Computed values

Crystal & Space group & Case & Theory & Remark & Result \\
\hline
gaseous Ru(dmae)2⁺ & - & cation of: bis(2-dimethylaminoethoxo)ruthenium & ωB97M-V//ωB97X-D3(BJ) & a ground state's spin is unsure & lowest-energy spin multiplicity 2 \\
aqueous reaction of the H2F3⁻ ion with B(OH)2-OSi(OH)3 (a model cluster for borosilicate glass) that breaks the B–O bond & - & 3 further explicit waters, etchant at 1 mol/L, associative path & LC-ωPBE-D3(BJ)/SMD//B3LYP-D4 & this method missed its lab check; the change with temperature is unreliable & log10 of the pseudo-first-order Eyring rate constant per bond in s⁻¹ at 80 °C and 1 mol/L etchant 4.8 \\
clean ruthenium (0001) surface & - & tricarbonyl(trimethylenemethane)ruthenium adsorbed on a full inhibitor layer of 1-hexyne (bound by BuCCH → C6H9* + ½ H2; 6.3 per nm²), less one molecule per cell,, 1.57 nm² cell, gas at 10 Pa & transition-state theory on rev-vdW-DF2//r²SCAN+rVV10 & not checked against measurements; with estimated vibrations & log10 of the equilibrium site occupancy (fraction of sites) by the intact molecule at 250 °C, neglecting reactions -11.0 \\
a free-standing (110) film of 6 cation layers cut from tetragonal (P42/nmc) HfO2 & - & indexed on a 3.6 × 3.6 × 5.2 Å cell, with 2 H2O taken up on each face per 26 Å² cell & r²SCAN+rVV10 & not checked against measurements & parent bulk phase energy with the monoclinic (P21/c) bulk set to zero 127.8 meV per cation \\
gas-phase reaction CH2CHCHCCH2 → CH2CHCCCH2 + H & - & - & a collision-limit estimate on ωB97M(2)//PBE0-D3(BJ) with Lindemann falloff & not checked against measurements & upper-limit log10 k (k in s⁻¹) at 300 °C with 100 Pa of N2 as bath gas -15.9 \\
Mo5Ge3C & P63/mcm & r2SCAN structure & PBEsol + Boltzmann transport with a constant mean free path & the same calculation in r2SCAN missed its lab check; so anisotropic that a polycrystal's value can lie far from the mean & effective carrier density derived from the magnitude of the averaged Hall coefficient at 295 K 4.39 ×10²² cm⁻³; 295 K Hall mobility per nm of MFP 0.944 cm²/(V s) \\
the reaction CH3CH(CH3)NH* → CH3CH(CH3)N* + H* on Si-terminated CoSi2(111) & - & - & optB88-vdW//rev-vdW-DF2 & the same calculation in rev-vdW-DF2 missed its lab check & activation energy from the adsorbed reactant 1.50 eV \\
AlMe2Cl adsorbed on bare amorphous Al2O3 & - & coverage 0.90 per nm², intact & RPBE-D3//r²SCAN+rVV10 & not checked against measurements; one small patch, and a learned potential made the glass; counts from the monomer, though the vapour can be largely dimers; at best metastable, as a reacted form is lower in r2SCAN+rVV10 & energy of adsorption, negative when adsorption is favorable -2.46 eV \\
gas-phase reaction InEt3 + HF → InEt2F + C2H6 & - & - & transition-state theory on ωB97M-V//PBE0-D3(BJ) & not checked against measurements; the reactants first form a complex; the barrier from the reactants' complex may be much higher & log10(k_obs/s⁻¹) under pseudo-first-order conditions, 100 Pa co-reactant, 200 °C 2.8; log10(k_obs/s⁻¹) under pseudo-first-order conditions, 100 Pa co-reactant, 300 °C 2.8; log10(k_obs/s⁻¹) under pseudo-first-order conditions, 100 Pa co-reactant, 400 °C 2.8 \\
amorphous In-Ga-Zn oxide (In:Ga:Zn = 2:2:1) & - & O atom (bonded to 1 In and 2 Ga; 2.68 Å from the defect) at interstitial H (charge -1; as a hydroxyl; nearest metals Zn at 2.4 Å, In at 2.7 Å, In at 2.8 Å, Ga at 2.9 Å and In at 3.1 Å) & r2SCAN meta-GGA & such values missed their lab check; a learned potential made the glass; metals trap two of the electrons, and in HSE06 such forms are almost never as stable as charge +1 & C_Q(¹⁷O) -4.64 MHz; EFG asymmetry parameter η 0.39 \\
single Cr atom on unsupported graphene with a six-carbon hole (one ring) functionalized with H, one per rim atom on all 6 rim atoms & - & at the transition state for passing through & r²SCAN+rVV10 & - & out-of-plane distance from the centre plane of the sheet 0.72 Å; QTAIM charge of Cr 0.92 e; atomic moment of chromium by Hirshfeld analysis 3.61 μ_B; net spin moment 4 μ_B; closest Cr–H distance 1.65 Å; closest Cr–C distance 1.98 Å \\
Al atom adsorbed on Al/Cu-terminated CuAl(20-1) (C2/m phase) & - & ideal cut, cell with β = 125° & r²SCAN + transition-state theory with r²SCAN vibrations & this method missed its lab check on pure metals' adatoms; another, rearranged cut of this plane is lower; this ideal face wouldn't be stable in equilibrium & log10 of the defect diffusivity perpendicular to [0-10] in cm²/s at 300 °C -13.2 \\
reaction Al(CH3)3* + CuCl* → Al(CH3)3Cl* + Cu* on Cu(111) & - & - & harmonic transition-state theory on rev-vdW-DF2 & this method missed its lab check on barriers; the path may rise further; a lower minimum than the products' lies just after the saddle; only an estimate, as no saddle converged & log10 k_b (s⁻¹ per site, unit coverages) at 300 °C 13.1 \\
4H-SiC & - & S_C–N_C center, 4H polytype, charge +1, Cs symmetry, atom: the defect's N, with 4 Si as neighbours & r2SCAN meta-GGA & - & ω_E (stiffest axis, all other atoms clamped) 684 cm⁻¹; Einstein wavenumber along the intermediate principal axis (all other atoms fixed) 615 cm⁻¹; Einstein wavenumber along the softest principal axis (all other atoms fixed) 429 cm⁻¹ \\
the aqueous oxidation of the Ge-Si bond of Ge(SiH3)F2-SiH3 (a cluster model of SiGe) by peracetic acid & - & 3 further explicit waters, etchant at 1 mol/L, multistep oxidation & ωB97M-V/SMD//B3LYP-D4 & this method missed its lab check & electronic energy ΔE of the prereaction complex referenced to the free reactants -40.4 kJ/mol; electronic energy of the first saddle point (Si–O bond making with H transfer) relative to the separated-reactant asymptote 3.5 kJ/mol; electronic energy of the first intermediate relative to the separated reactants (with the bond whole) -28.9 kJ/mol; electronic energy of the second intermediate relative to the separated reactants (with the bond broken and nothing in its place) -27.6 kJ/mol; electronic energy of the third transition state relative to the separated reactants (Ge-O forms, O-O breaks and H transfer) 5.0 kJ/mol; electronic energy of the product complex relative to the isolated reactants -507.1 kJ/mol \\
the aqueous cleavage of the Si-Si bond of SiH2(SiH3)-SiH3 (a cluster model of silicon) by HF with HCl & - & 3 further explicit waters, etchant at 1 mol/L, its parts already together, direct path with no adduct & B3LYP-D4/C-PCM & this method missed its lab check & ΔG(lower → upper point) at T = 25 °C using the barrier-determining pair from ωB97M-V 151.4 kJ/mol \\
Sc-doped wurtzite GaN with Sc on 41.7% of cation sites & - & (0001) film at +2% biaxial strain, one quasi-random Ga28Sc20N48 cell, single domain & r²SCAN+rVV10 & - & e33 (clamped-ion) -0.71 C m⁻²; internal-relaxation part of the piezoelectric stress coefficient e33 3.61 C m⁻²; elastic constant C33 without internal-strain relaxation 317 GPa \\
two-atom system of uncharged Si and Hf in free space & - & lowest electronic state found, head-on collision, by centre-of-mass energy & scalar-relativistic ωB97M-V & not checked against measurements & distance of closest approach at 300 eV 0.790 Å; distance of closest approach at 1000 eV 0.558 Å; distance of closest approach at 3000 eV 0.3894 Å \\
wurtzite GaN co-doped with Ca (8.33% of cation sites) and Ta (4.17% of cation sites) & - & stress-free, one quasi-random Ga42Ca4Ta2N48 cell & DFT (PBEsol) & not checked against measurements & stiffened longitudinal acoustic velocity along c 7.13 km/s \\
gas-phase dissociative electron attachment e⁻ + Fe(OH)(Me-amd) → Fe(Me-amd)⁻ + OH & - & Me-amd: N,N'-dimethylacetamidinato & ωB97M-V//ωB97X-D3(BJ) & not checked against measurements & thermochemical threshold at 0 K 4.32 eV \\
TaN(001)/a-HfO2/TaN(001) stack & - & O atom (bonded to 4 Hf at 2.12 to 2.29 Å; 4.1 Å into the amorphous HfO2 from the electrode's outer plane) in a stack & LAK ΔSCF on r²SCAN geometries & atoms' shifts narrowly missed their lab check; one small model of the interface; the oxide's binding energies are probably too high & O 1s binding energy relative to the Fermi level, calibrated to one measured line 531.67 eV \\
the gas-phase dissociative electron attachment e⁻ + SiMe2(OEt) → SiMe(OEt)⁻ + CH3 & - & - & B2GP-PLYP-D3(BJ)//ωB97X-D3(BJ) & not checked against measurements & thermochemical threshold at 0 K 2.13 eV \\
amorphous In-Ga-Zn oxide (In:Ga:Zn = 1:3:6) & - & O atom (bonded to 1 In, 1 Ga and 2 Zn; 2.59 Å from the defect) at an O vacancy holding one H (charge -1; as H on metal; the missing O was bonded to 1 Ga and 3 Zn; nearest metals Ga at 1.7 Å, Zn at 2.0 Å, Zn at 2.7 Å, Zn at 3.1 Å and Zn at 3.2 Å) & r2SCAN meta-GGA & not checked against measurements; a learned potential made the glass; it may ionize in a larger cell; metals trap two of the electrons, and in HSE06 such forms are almost never as stable as charge +1; without the cell's charged background, about 0.2 eV higher per unit of positive charge; with the core hole its sign may differ & initial-state contribution to the O 1s binding energy shift from the average over O atoms in the defect-free film 0.43 eV; O 1s binding energy shift in the initial-state approximation, relative to the same atom without the defect 0.34 eV \\
ligand-exchange equilibrium [MoF2(OH)2(H2O)2] + HF ⇌ [MoF3(OH)(H2O)2] + H2O in water & - & - & ωB97M-V/SMD//B3LYP-D4 with no outer waters & not checked against measurements, and ωB97M-V/SMD's mean absolute error on binding constants is 8.1 log units & common logarithm of the reaction equilibrium constant at 25 °C 6.5; ΔG° of reaction at 25 °C -37.3 kJ/mol \\